amorphous In-Ga oxide (In:Ga = 1:1), In atom (neighbours O at 2.09, 2.10, 2.11, 2.13, 2.23 and 2.31 Å; nearest metal Ga at 2.99 Å; 2.71 Å from the defect) at interstitial H (charge 0; as H on metal; nearest metals Ga at 1.9 Å, Ga at 2.5 Å, In at 2.7 Å, Ga at 2.7 Å and In at 2.7 Å); r2SCAN (remark: a learned potential made the glass; this method's Ga and In couplings were 30 to 70% too small in two measured radicals; the isotropic part lacks core polarization; this form is never the stable one in HSE06); ¹¹⁵In isotropic hyperfine coupling constant: -60.5 MHz; principal value of A(¹¹⁵In) with the smallest magnitude: -58.9 MHz; middle eigenvalue of the In-115 hyperfine matrix (ordered by magnitude): -59.4 MHz; ¹¹⁵In hyperfine coupling tensor principal component (largest in magnitude): -63.2 MHz